DFT results

* In₃Ga₂Te₅ (C2/m, monoclinic): DFT (r2SCAN) density of states within about 0.4 eV of the Fermi level 0.405 states/eV per atom